formula  symmetry  case  functional  remark  calculated band-gap energy [eV]
K4MoPtF12  R-3m  -  PBE  doubtful: the gap is so narrow that the bands may be crossed or inverted  0.1
NiAuIn  P63/mmc  -  PBEsol  -  0.0
ordered Mg0.5Zn0.5Se  P-4m2  -  HSE06@PBE  -  2.6
Ga2BAs3  Imm2  -2% biaxial strain in the (010) plane  PBEsol  -  0.3